{"formula": "Cu1 Pt2 Si2 Sr1", "sg": "P-3m1, #164", "xc": "r2SCAN+SOC", "density of states within about 0.4 eV of the Fermi level [states/eV per atom]": 0.327}
{"formula": "Ir7 Mo1", "sg": "Fm-3m, #225", "case": "neutral molybdenum on the iridium site (Mo_Ir) (next to 12 Ir), 32-atom simulation cell", "xc": "r²SCAN", "density of states within about 0.4 eV of the Fermi level [states/eV per atom]": 0.779}
{"formula": "Cu3 Mg2 Ni1", "sg": "R-3m, #166", "case": "neutral magnesium monovacancy (V_Mg), 24-atom simulation cell", "xc": "HSE03", "density of states within about 0.4 eV of the Fermi level [states/eV per atom]": 0.318}
{"formula": "Au4InSi", "sg": "P-1", "xc": "AM05", "density of states within about 0.4 eV of the Fermi level [states/eV per atom]": 0.304}
{"formula": "LaCo4B4", "sg": "P42/n", "case": "Sr substituting for La, 1 in 4", "xc": "r²SCAN", "density of states within about 0.4 eV of the Fermi level [states/eV per atom]": 0.495}
{"formula": "Co1 Fe4 Ge2 Ir1", "sg": "P-4m2, #115", "xc": "r2SCAN+rVV10", "density of states within about 0.4 eV of the Fermi level [states/eV per atom]": 0.556, "spin polarisation near the Fermi level [%]": -27.66, "largest spin moment on one atom [μB]": 2.936}
{"formula": "Cu1 P2 Si1", "sg": "I-42d, #122", "xc": "HSE", "density of states within about 0.4 eV of the Fermi level [states/eV per atom]": 0.411}
{"formula": "Ir1 Pt4 Rh5", "sg": "P4/mmm, #123", "xc": "DFT-LDA", "density of states within about 0.4 eV of the Fermi level [states/eV per atom]": 1.507}
{"formula": "Ti5WRu6", "sg": "Immm", "xc": "HSE", "density of states within about 0.4 eV of the Fermi level [states/eV per atom]": 0.377}
{"formula": "Ti5Ru8Al3", "sg": "P2/m", "xc": "GGA-PBEsol", "density of states within about 0.4 eV of the Fermi level [states/eV per atom]": 0.460}
{"formula": "Ag6 As2 Sr1", "sg": "P4/mmm, #123", "xc": "MVS", "density of states within about 0.4 eV of the Fermi level [states/eV per atom]": 0.283}
{"formula": "Pt5 Se7 Te3", "sg": "P1, #1", "xc": "mBEEF", "density of states within about 0.4 eV of the Fermi level [states/eV per atom]": 0.273}
{"formula": "Hf4Pt3Au", "sg": "Pm", "case": "Ni substituting for Au, 1 in 4", "xc": "r2SCAN+rVV10", "density of states within about 0.4 eV of the Fermi level [states/eV per atom]": 0.596}
{"formula": "Hf2ZrFe4Ge4", "sg": "C2/m", "case": "neutral Zr-on-Hf antisite, 33-atom cell", "xc": "r2SCAN+rVV10", "remark": "doubtful: the cells may differ in a second way, such as a distortion that only some of them made, so their differences needn't come from the stated change", "density of states within about 0.4 eV of the Fermi level [states/eV per atom]": 0.499, "spin polarisation near the Fermi level [%]": -33.58}
{"formula": "epsilon-FeSi-type nickel monosilicide", "case": "substitutional tin impurity at the silicon site (Sn_Si), doped with 6.25% tin", "xc": "r²SCAN", "density of states within about 0.4 eV of the Fermi level [states/eV per atom]": 0.341}
{"formula": "Hf2MnB2", "sg": "P4/mbm", "xc": "r²SCAN", "density of states within about 0.4 eV of the Fermi level [states/eV per atom]": 0.374}
{"formula": "Ba7 Bi1 O2 Sb2", "sg": "I4/mmm, #139", "xc": "r²SCAN", "density of states within about 0.4 eV of the Fermi level [states/eV per atom]": 0.493}
{"formula": "C2 Mo1 W1", "sg": "Imm2, #44", "xc": "GGA-PBEsol", "density of states within about 0.4 eV of the Fermi level [states/eV per atom]": 0.198}
{"formula": "Fe1 Li1 Pt1 Ti1", "sg": "F-43m, #216", "case": "substitutional scandium impurity at the titanium site (Sc_Ti), substitution level 1/8", "xc": "r²SCAN", "remark": "doubtful", "density of states within about 0.4 eV of the Fermi level [states/eV per atom]": 0.695, "spin polarisation near the Fermi level [%]": -41.69, "net spin moment of the cell [μB]": 10.95, "largest spin moment on one atom [μB]": 2.437}
{"formula": "Mg1 Ni1 Y2", "sg": "P4/mmm, #123", "case": "neutral interstitial magnesium (Mgᵢ), 32-atom simulation cell", "xc": "HSE", "density of states within about 0.4 eV of the Fermi level [states/eV per atom]": 0.550}
{"formula": "Ca1 Sb2 Ti1", "sg": "R-3m, #166", "case": "substitutional hafnium impurity at the titanium site (Hf_Ti), doped with 14.3% hafnium", "xc": "r2SCAN+SOC", "density of states within about 0.4 eV of the Fermi level [states/eV per atom]": 0.401}
{"formula": "Sn1 Ti3", "sg": "Pm-3m, #221", "case": "substitutional rhodium impurity at the titanium site (Rh_Ti), substitution level 1/24", "xc": "r2SCAN+SOC", "density of states within about 0.4 eV of the Fermi level [states/eV per atom]": 1.328}
{"formula": "MgSc2Hf", "sg": "R-3m", "case": "neutral Hf vacancy, 36-atom cell", "xc": "r²SCAN", "density of states within about 0.4 eV of the Fermi level [states/eV per atom]": 1.107}
{"formula": "Cr2RhN", "sg": "P-6m2", "case": "neutral N-on-Cr antisite, 36-atom cell", "xc": "HSE", "density of states within about 0.4 eV of the Fermi level [states/eV per atom]": 0.564}